DFT results

Compound & Space group & Case & Functional & Remark & CBM effective mass [m_e] \\
\hline
MoWS$_3$Se & P3m1 & -3% uniaxial strain along [1-100] & PBE+D3(BJ) & doubtful & 0.63 \\
TaScO$_4$ & Cmc2$_1$ & - & DFT-LDA & doubtful & 2.13 \\
PbSnCa$_4$O$_8$ & P2/m & -3% biaxial strain in the (100) plane, other dimensions held & DFT (PBE) & - & 0.43 \\
Ba2TiSnO6 & P4/mmm & - & r2SCAN meta-GGA & - & 0.39 \\